DFT results

(10-10)-oriented GeTaW surface in P-62m, 6.1 Å film
functional: optB88-vdW
density of states N(E) averaged over approximately EF ± 0.2 eV: 0.677 states/eV per atom

CdSbTl, (010) film, about 10 Å thick, with Na for the outermost Tl
functional: hybrid DFT (HSE06)
electron affinity (EA): 3.33 eV

ScCoNiGe2 in I-4m2
functional: DFT (LDA)
net spin moment: 0.00 μ_B/atom

BiLa6Se5 in C2/m
functional: DFT (LDA)
calculated bandgap: 0.00 eV